Computed values

Within PBE, the (10-10) surface of NiAs-type CrSb (space group P63/mmc) (3.5 Å film) is found to have a work function of 4.78 eV.